Crystal, System, Method, Remark, "O 1s binding energy shift without final-state effects, relative to the O average in the defect-free film [eV]", Initial-state ΔBE(O 1s) vs. the same atom without the defect [eV]
amorphous oxide of Ga and Zn in the atomic ratio 1:2, "O atom (bonded to 3 Zn; 3.43 Å from the defect) at interstitial H (charge -1; as a hydroxyl; nearest metals Zn at 2.3 Å, Zn at 2.4 Å, Zn at 2.4 Å, Zn at 2.7 Å and Ga at 2.9 Å)", DFT-r2SCAN, "not checked against measurements; a learned potential made the glass; it may ionize in a larger cell; metals trap two of the electrons, and in HSE06 such forms are almost never as stable as charge +1; includes a lasting rearrangement of the glass; without the cell's charged background, about 0.2 eV higher per unit of positive charge; with the core hole its sign may differ", -0.37, 0.13
In2O3 in the amorphous state, "O atom (bonded to 3 In; 3.83 Å from the defect) at an O vacancy with one H 2.1 Å away (charge -1; as H on metal; the missing O was bonded to 3 In; the metals nearest to the vacant site are In at 1.6 Å, In at 1.8 Å, In at 2.1 Å, In at 3.6 Å and In at 3.8 Å)", DFT-r2SCAN, "not checked against measurements; a learned potential made the glass; it may ionize in a larger cell; metals trap two of the electrons, and in HSE06 such forms are almost never as stable as charge +1; without the cell's charged background, about 0.2 eV higher per unit of positive charge; with the core hole its sign may differ", -0.54, -0.02